First-principles data

| formula | symmetry | case | functional | remark | result |
|---|---|---|---|---|---|
| Ga₃In₂AsSb₄ | R3m | (11-20) slab, 6.6 Å film | r²SCAN | - | mean distance to the nearest neighbour 2.624 Å; distance between the film's outermost nuclei 5.237 Å; shortest distance between two atoms 2.414 Å |
| Ni₃Ir | P4/mmm | (110) slab, 7.3 Å film | r2SCAN+rVV10 | doubtful: it includes the strain energy of another functional's geometry | surface energy 2.87 J/m² |
| Pb₄S₃Te | Pm | Bi_Pb (site 1 of 4), 1 in 16 | r2SCAN+rVV10 | - | substitution energy 1.11 eV |
| SnAg₂Au | I-4m2 | (100) slab, 8.6 Å film | HISS | - | work function 4.39 eV |
| Nb₂CSi | P6₃/mmc | - | HSE06 | - | density of states within about 0.4 eV of the Fermi level 0.286 states/eV per atom |
| CoFe₂ | I4/mmm | - | LDA | - | density of states within about 0.4 eV of the Fermi level 0.849 states/eV per atom; spin polarisation near the Fermi level -42.90 %; largest spin moment on one atom 2.521 μB |
| TaNb6MoC4 | P3m1 | neutral Ta-on-Mo antisite, 48-atom cell | HSE06 | - | density of states within about 0.4 eV of the Fermi level 0.277 states/eV per atom |
| In₂AuNa₃ | Fd-3m | V_In⁰, 24-atom cell, from the pure elements | mBEEF | doubtful: it includes the strain energy of another functional's geometry | defect formation energy 1.04 eV |
| MnNb₄Ta₃ | P4/mmm | (110) slab, 4.5 Å film | r²SCAN | - | mean distance to the nearest neighbour 2.685 Å; distance between the film's outermost nuclei 2.333 Å; shortest distance between two atoms 2.626 Å |
| ZrSnGeSiO8 | Pm | - | GGA-PBEsol | - | static permittivity 20.2 |
| IrPtPd2Ge4 | Pm | - | r²SCAN | - | bulk modulus 159 GPa |
| Co₄LaCaAs₄ | P4/mmm | (101) slab, 14.8 Å film | LDA | - | density of states within about 0.2 eV of the Fermi level 0.657 states/eV per atom; spin polarisation near the Fermi level 7.72 %; largest spin moment on one atom 0.754 μB |
| D03 GaFe₃ | Fm-3m | Pt_Fe (next to 4 Fe and 4 Ga), 1 in 24 | GGA-PBEsol | - | spin polarisation near the Fermi level -25.16 %; net spin moment of the cell 45.9 μB; largest spin moment on one atom 2.470 μB |
| AlY₂MgN | P4/mmm | V_Y⁰, 30-atom cell, from the pure elements | HSE06 | doubtful: it includes the strain energy of another functional's geometry | defect formation energy 3.98 eV |
| CuF₃ | C2/m | - | LDA | - | largest spin moment on one atom 1.082 μB |
| Ir₄YCa | F-43m | Ir_Y⁰, 24-atom cell, from the pure elements | LDA | doubtful: it includes the strain energy of another functional's geometry | defect formation energy 5.26 eV |